compound & space group & system & method & remark & surface formation energy [J/m2] \\
\hline
V₂RuCoGe₂(100) & Pmn2₁, orthorhombic & 9.4 Å film & PW91 & doubtful: it includes the strain energy of another functional's geometry & 1.64 \\
InGaAsSb(112̄0) & P3m1, trigonal & 6.4 Å film & DFT-r2SCAN & doubtful: it includes the strain energy of another functional's geometry & 0.37 \\
Pt2Al3 & P-3m1 & (10-10) surface, 7.3 Å film & rSCAN & doubtful: it includes the strain energy of another functional's geometry & 1.95 \\
InAl₂P₂As(100) & Imm2, orthorhombic & 8.0 Å film & DFT-PBEsol & - & 0.79 \\
LaPd₂As₂(100) & I4/mmm, tetragonal & 8.5 Å film & r2SCAN+SOC & doubtful: it includes the strain energy of another functional's geometry & 1.13 \\
TiVGe4 & F222 & (110) surface, 4.3 Å film & rSCAN & doubtful: it includes the strain energy of another functional's geometry & 0.99 \\
In₂NAs(112̄0) & P3m1, trigonal & 3.9 Å film & revPBE & doubtful: it includes the strain energy of another functional's geometry & 0.19 \\
HfN (hafnium nitride) & P6₃/mmc, hexagonal & (101̄0) facet, 8.1 Å film & SevenNet-0 (machine-learned potential) & - & 1.95 \\
TiGeO4 & Cmmm & (010) surface, 13.0 Å film & DFT-PBE & - & 0.72 \\
HfCd(110) & P4/nmm, tetragonal & 6.4 Å film & DFT-PBE & doubtful: it includes the strain energy of another functional's geometry & 1.42 \\
ZrTiSi₂(010) & Pmc2₁, orthorhombic & 15.3 Å film & DFT (LDA) & - & 2.64 \\
rock-salt zirconium nitride(001) & Fm3̄m, cubic & 20.5 Å film & DFT-r2SCAN & - & 1.54 \\
w-BN & P63mc & (11-20) surface, 5.1 Å film & PET-OMAD-S (machine-learned potential) & - & 2.41 \\
β-strontium disilicide(110) & I4₁/amd, tetragonal & 6.3 Å film & PBE+D4 & doubtful: it includes the strain energy of another functional's geometry & 0.82 \\
Bh CoPt(112̄0) & P6̄m2, hexagonal & 5.4 Å film & PET-OMat-S (machine-learned potential) & - & 2.17 \\
Ga₃Al₂As₄Sb(010) & Imm2, orthorhombic & 6.2 Å film & DFT-PBEsol & doubtful: it includes the strain energy of another functional's geometry & 0.74 \\